First-principles data

compound, space group, case, theory, result
TaNiIr2, "I-4m2, tetragonal", -, HSE12s, mean density of states in a window of roughly ±0.2 eV centred on EF 0.711 states/eV per atom; ⟨vF⟩ 3.140 10⁵ m/s
Ti6Cd2Cu, "Fmmm, orthorhombic", uniaxial strain ∥ [010]: +2.25%, DFT-r2SCAN, atomic volume 17.2 Å3/atom